- GeILaZn in R-3m, rhombohedral: HSE06+D3 theoretical VBM–CBM gap 0.95 eV
- As3Mo2 in C2/m, monoclinic, +1.6% biaxial strain in the (001) plane, other dimensions held: HSE theoretical VBM–CBM gap 0.00 eV
- CdFeIn5 in Ama2, orthorhombic: optPBE-vdW theoretical VBM–CBM gap 0.00 eV
- Ca2MoO5 in C2, monoclinic, -2.25% biaxial strain in the (001) plane: LAK theoretical VBM–CBM gap 3.53 eV
- Hg2SnSiAs4 in I-42m: HSE theoretical VBM–CBM gap 0.00 eV
- CdMn2SSe2 in Imm2, on the lattice of CdZn2SSe2: r²SCAN theoretical VBM–CBM gap 0.83 eV
- HgLiRbSe2 in I-4m2, tetragonal: HSE theoretical VBM–CBM gap 1.58 eV
- AsCF5N2OSe2 in P21/c, monoclinic: HSE06+D3 theoretical VBM–CBM gap 3.29 eV
- Au5Sn in R32, +3% shear strain between [0001] and [1-100]: HSE theoretical VBM–CBM gap 0.00 eV [measured: unstrained Au5Sn (R32): band gap = 0 eV (a metal, no gap)]
- F6LiRb2Sb in Fm-3m, cubic: MGGAC theoretical VBM–CBM gap 4.69 eV
- Hf6CuAuAl4 in I4/mmm: HSE theoretical VBM–CBM gap 0.00 eV
- carbon diselenide in Cmce, orthorhombic, at 4 GPa: HSE06+D3(BJ) theoretical VBM–CBM gap 1.55 eV